Formula; Symmetry; Theory; Remark; Result
ordered Hf0.5ZrTi0.5Cu; P4mm; r²SCAN; -; ΔH_f -0.12 eV/atom
C7H14NNaO9P2; P-1; r2SCAN+rVV10 shifted to the HSE06 gap; -; "direct absorption edge (α = 1 μm⁻¹) 4.57 eV; computed onset–gap separation (E_onset − E_gap) 0.03 eV; direct absorption edge (α = 10 μm⁻¹) 4.57 eV; α at 589 nm (direct transitions only) 0.00 per μm; maximum theoretical PV efficiency for a 0.5-micrometer-thick absorber (direct absorption only) 0.0 %"
CdMnIn4Se8; P-4; r2SCAN+rVV10 shifted to the HSE06 gap; -; "static refractive index n(0) 2.57; high-frequency dielectric constant ε_∞ 6.59; refractive index at a wavelength of 589 nm 2.92; long-wavelength Δn 0.023; birefringence at a wavelength of 589 nm 0.053; direct absorption edge (α = 1 μm⁻¹) 2.02 eV"
LaNiGa2; Cmmm; r²SCAN; -; "real part of the dielectric constant at a wavelength of 633 nm -1.1; ε_2 at 633 nm 15"
Gd2ICl5; Pm; r2SCAN+rVV10; -; "mean Bader atomic volume of gadolinium 16.1 Å^3; mean Bader atomic volume of iodine 42.2 Å^3; mean Bader atomic volume of chlorine 27.0 Å^3"
LaMgMnSi2; I-4m2; r²SCAN; -; "La local moment -0.06 Bohr magnetons; Mg local moment -0.03 Bohr magnetons; Mn local moment 3.76 Bohr magnetons; Si local moment -0.06 Bohr magnetons"
LaYNi2B2N2; P4mm; r²SCAN; -; volume per atom 12.2 Å³ per atom
Mg8InSn4; Pm-3m; r²SCAN; metallic, and in good metals electrons carry most of the heat; "ratio of bulk modulus to shear modulus 2.60; longitudinal acoustic velocity 4.14 km s⁻¹; sound velocity v_T (shear mode) 2.09 km s⁻¹; average sound speed v_avg 2.34 km s⁻¹; θ_Debye 238 K; lower limit of lattice thermal conductivity 0.54 W/m-K"
NiTi2O2(PO4)2; P21/c; r2SCAN+U; -; "modulus of the titanium nuclear quadrupole coupling e²Qq/h 31.4 MHz; highest zero-field quadrupole resonance frequency of the Ti nuclei 6.64 MHz; V_zz at the P nucleus 0.70 ×10²¹ V/m²; (V_xx − V_yy)/V_zz at the P site 0.23"
Pd8AuGa2; Immm; r²SCAN; -; DOS at E_F 0.40 per eV per atom
Hf2Pt9Sn; P4/mmm; r²SCAN; -; average interband dielectric loss factor ε″ over the 800–2500 nm band 22
CsHgGeSe3; C2/m; r2SCAN+rVV10; -; "electron effective mass along b 0.30 mₑ; conduction-band effective mass at 4° from the c axis 0.40 mₑ; m_n* at 4° to the bc-plane normal 2.7 mₑ"